We ran r2SCAN+rVV10//rev-vdW-DF2 on the reaction Cu(acac)2* → Cu(CH3C(O)CHC(CH2)O)(acac)* + H* on Al-terminated θ-CuAl2(001) precovered with 15.9 Al per nm² (1.83 nm² cell, acac: acetylacetonate) (remark: the same calculation in rev-vdW-DF2 missed its lab check on clean surfaces' barriers) and found that its energy of the transition state relative to the gas-phase reactant is -3.10 eV. We ran r2SCAN-D4//ωB97X-D3(BJ) on the gas-phase DEA channel GaCl₃(CO) + e⁻ → GaCl₂(CO)⁻ (as loosely bound fragments) + Cl (remark: not checked against measurements) and found that its thermochemical threshold energy at 0 K is 1.37 eV. We ran HSE06 on r2SCAN geometries on an H atom (of a hydroxyl; nearest O at 0.973 and 2.43 Å; its O has Ga at 1.92 Å (which has 4 O), In at 2.15 Å (5 O)) at interstitial H (charge +1; as a hydroxyl; nearest metals Ga at 2.6 Å, In at 2.8 Å, Ga at 2.9 Å, Zn at 3.0 Å and Zn at 3.4 Å) in low-density amorphous structure of InGaZnO₄ at 4.75 grams per cubic centimetre (remark: such values missed their lab check, which had only other elements; a learned potential made the glass) and found that its quadrupole coupling C_Q of ²H is 0.278 MHz and its field-gradient asymmetry η is 0.03. When a C atom (bonded to 3 H and O) of intact adsorbed MeOH on bare monoclinic HfO2(001) (coverage 0.95 per nm²) is calculated with HSE06 ΔSCF on r2SCAN+rVV10 geometries (remark: not checked against measurements; the surface is metastable, as it has a lower form; at best metastable, as a reacted form is lower), the core-level C 1s binding-energy shift (relative to C bonded to 3 H and O in gaseous MeOH) is 0.06 eV. When Ni solute atom at the [001] symmetric tilt Σ5 (310) grain boundary in face-centred cubic Rh (one solute per 0.91 nm² of boundary area) is calculated with RPBE (remark: only its sign in r2SCAN was checked against measurements), the Rice-Wang change in the work of separation per solute atom (negative if embrittling) (solute at its most stable site on either fracture surface) is -0.17 eV. When the band of the rock of NH2 bonded to Si (the lower in wavenumber of 2 such; 2 modes per cell) at the reacting site after the step N-H* + MoF6 → N-MoF5* + HF on β-Si₃N₄(0001) surface terminated with 6.0 NH₂ and 6.0 NH per nm² (in-plane cell area of 1.5 nm²) is calculated with r2SCAN+rVV10 (remark: such values missed their lab check in r2SCAN+rVV10; the product may have lower forms; less sure, as it couples to atoms that were held), the harmonic wavenumber (intensity-weighted mean) is 808 cm-1 and the harmonic wavenumber with D in place of H is 640 cm-1. We ran HSE06 on the Al-vacancy pair (AlTi–VO) in rutile (titania) (charge 0, spin 1/2, about C1 symmetry, nucleus: Ti with 6 O at 1.86 to 2.04 Å, 2.8 Å from the atom with the most spin) and found that its net spin on the atom (in its Voronoi cell) is 0.135 electrons, its net s spin on the atom (in its PAW sphere) is 0.002 electrons, its net p spin on the atom (in its PAW sphere) is 0.001 electrons and its net d spin on the atom (in its PAW sphere) is 0.135 electrons. When an O atom (bonded to 2 In and 2 Zn; to 2 In and 1 Zn without the defect; 2.55 Å from the defect) at an O vacancy holding one H (charge +1; as H on metal; the missing O was bonded to 1 In and 3 Zn; nearest metals Zn at 2.0 Å, Zn at 2.1 Å, Zn at 2.4 Å, In at 2.5 Å and In at 3.0 Å) in amorphous In-Ga-Zn oxide (In:Ga:Zn = 3:1:1) is calculated with HSE06 on r2SCAN geometries (remark: such values missed their lab check; a learned potential made the glass; the sign means little, as η is near 1), the quadrupole coupling C_Q of ¹⁷O is 4.19 MHz. We ran r2SCAN-D4//ωB97X-D3(BJ) on the loss of O⁻ from COCl₂ on gas-phase electron attachment to leave neutral CCl₂ (remark: not checked against measurements) and found that its thermochemical threshold energy at 0 K is 5.83 eV. We ran rev-vdW-DF2 on the band of the antisymmetric C-H stretch of CH3 bonded to N (the 2nd highest in wavenumber of 3 such; one mode per cell) at the reacting site after the step O-H* + O-Hf(C5H5)(NMe2)2* → (O)2Hf(C5H5)(NMe2)* + HNMe2 (earlier: HfCp(NMe2)3 binds at O-H and loses NMe2 as HNMe2) on amorphous SiO2 with 4.1 OH per nm² (1.5 nm² cell) (remark: such values missed their lab check in r2SCAN+rVV10; one small patch, and a learned potential made the glass; the product may have lower forms) and found that its harmonic wavenumber is 2982 cm-1. When the fluorinated (010) face of β-phase Ga₂O₃ in a rearranged configuration with both terminal and bridging F atoms, after adsorbing 0.7 molecules of HF per square nanometer (surface area of 1.37 nm² per cell) is calculated with rev-vdW-DF2//r2SCAN+rVV10 (remark: a rebuilt layer, which a real surface needn't reach), the shift of the vacuum level from the unmodified surface (against the potential deep in the slab) is -0.07 eV. We ran ωB97M(2)//PBE0-D3(BJ) on the gas-phase reaction Co(OAc)3 → Co(OAc)2 + OAc (remark: not checked against measurements; the functionals disagree widely) and found that its bond dissociation enthalpy at 298 K is 288.3 kJ/mol.